DFT results

1. dried amorphous SiO2, with strained, exposed Si and 1.4 free OH per nm², reaction SiH4 → SiH3* + H*, 1.45 nm² cell: ωB97M-V//r2SCAN+rVV10 with a CCSD(T) cluster correction (remark: r2SCAN+rVV10 missed its lab check on barriers; one patch of a glass that a learned potential made; the slab has a lower form) apparent activation energy relative to the separated reactants 0.16 eV
2. bare W(110), reaction HfCp(NMe2)3 → C11H22HfN3* + H* (by C-H scission; HfCp(NMe2)3 = (cyclopentadienyl)tris(dimethylamido)hafnium) at a full inhibitor layer of pyridine (bound by pyridine → C5H4N* + ½ H2; 4.7 per nm²), 1.48 nm² cell: optB88-vdW//r2SCAN+rVV10 (remark: not checked against measurements) apparent activation energy relative to the separated reactants 2.33 eV, activation barrier from the adsorbed state 3.20 eV, change in transition-state energy on inhibition, inhibited minus uninhibited, most favourable site on each surface 4.85 eV